We ran DFT-LDA on the Sr_Ba defect in monoclinic TaBiBa₂O₆ (on 1 of 8 sublattice sites) (remark: doubtful: it includes the strain energy of another functional's geometry) and found that its ΔE_sub is 0.3 eV. When Mn3Fe4 (C2/m) is calculated with GGA-PBEsol (remark: without LO-TO splitting), the highest Γ-point phonon frequency is 327 cm^-1. We ran GGA-PBEsol on the V_Hf⁰ defect (3-fold site) in Hf₄SiC₂ (#11) (pure-element reservoirs, 28-atom supercell) and found that its defect formation energy is 5.0 eV. We ran PET-OMat-S (machine-learned potential) on Sn₃InSe₄ (#123) (remark: without LO-TO splitting) and found that its highest Γ-point phonon frequency is 133 cm^-1.